At the r2SCAN molecular dynamics level, the recoil ejection of SiO from the surface of 2×1-reconstructed Si₀.₅Ge₀.₅(100) with one H on each dimer atom, modified by adding O at 19.6 per nm² (kick along the outward normal to the group SiO as a whole with ligands that it shared with its neighbours, which has 2 Si-O, 1 Si-Ge and 1 O-Si bonds to the surface and whose Si lies 4.75 Å below the highest atom, 1.22 nm² cell at 0 K, one trajectory after a recoil of 16.37 eV) (remark: may be off, as the trajectory didn't conserve energy well) shows an upward displacement of the SiO after 6.51 fs of 0.53 angstrom, an upward displacement of the SiO after 13.8 fs of 1.04 angstrom, an upward displacement of the SiO after 22.59 fs of 1.51 angstrom, an upward displacement of the SiO after 36.09 fs of 2.03 angstrom, an upward displacement of the SiO after 54.09 fs of 2.52 angstrom and an upward displacement of the SiO after 87.09 fs of 3.01 angstrom.